| Formula | Symmetry | System | Functional | Remark | Electron effective mass m* [m_0] |
|---|---|---|---|---|---|
| P4SO6 | P21/c | at 3 GPa | r2SCAN+rVV10 | - | 1.15 |
| alpha-tellurium(IV) oxide | P4_12_12 | +2% equibiaxial strain in (001) | LAK | - | 0.93 |
| SrZnGe2O6 | R-3 | - | DFT (r2SCAN) | - | 0.38 |
| In2AlN3 | Cm | - | DFT-PBEsol | - | 0.09 |
| C34H54Te2 | P-1 | - | rVV10 | doubtful: the cell isn't fully relaxed | 1.52 |
| C6Cl2N2S4 | P2_1/c | at 4 gigapascals | r2SCAN+D3(BJ) | - | 0.99 |
| BaSrIn4O8 | P1 | - | DFT (r2SCAN) | - | 0.28 |
| KSbF6 | Fm-3m | +1.5% uniaxial strain along [001], other dimensions held | DFT-PBEsol | - | 1.12 |
| CH4As2O | P-42_1m | at 3 gigapascals | PBEsol+D3(BJ) | - | 0.78 |
| Sr3AsClBr2 | P4/mmm | -1% equibiaxial strain in (001) | DFT-PBEsol | - | 0.37 |
| IrSbP | P2_1/c | +1.6% equibiaxial strain in (001) | TASK | doubtful | 0.41 |
| InGa7Se7S | P3m1 | - | r2SCAN+D3(BJ) | - | 0.16 |